First-principles data

amorphous InGaZnO4 of low density (4.75 g/cm³), O atom (bonded to 1 In, 1 Ga and 1 Zn; 3.47 Å from the defect) at an O vacancy (charge 0; the missing O was bonded to 1 In, 1 Ga and 1 Zn; nearest metals Ga at 1.5 Å, In at 1.9 Å, Zn at 2.2 Å, Ga at 3.3 Å and Ga at 3.4 Å) / HSE06 on r2SCAN geometries (remark: such values missed their lab check; a learned potential made the glass) / C_Q(¹⁷O): 4.08 MHz
alpha-quartz O2Si (P3221), Ge incorporated on the Si sublattice, charge -1, spin 1/2, about C1 symmetry, nucleus: O with 1 Si at 1.59 Å and 1 Ge at 1.80 Å, 1.8 Å from the atom with the most spin / HSE06 (remark: a lower, rearranged state exists) / ¹⁷O A_iso: -42.2 MHz / axial component of the ¹⁷O hyperfine tensor, (A∥ − A_iso)/2: -4.69 MHz / ¹⁷O quadrupolar coupling constant C_Q: -5.79 MHz / asymmetry parameter η: 0.28 / local spin population from Voronoi analysis: 0.029 electrons / s contribution to the site's PAW-sphere spin magnetisation: 0.005 electrons